First-principles data

Formula & Space group & Method & Result \\
\hline
V2Co3Pt4 & C2/m, monoclinic & r2SCAN & average partial charge on vanadium by Bader partitioning 1.30 e; average partial charge on cobalt by Bader partitioning 0.26 e; average partial charge on platinum by Bader partitioning -0.84 e \\
KBeInI4 & P2_1/m, monoclinic & r²SCAN+rVV10 & average partial charge on potassium by Bader partitioning 0.84 e; average partial charge on beryllium by Bader partitioning 1.62 e; average partial charge on indium by Bader partitioning 0.69 e; average partial charge on iodine by Bader partitioning -0.79 e \\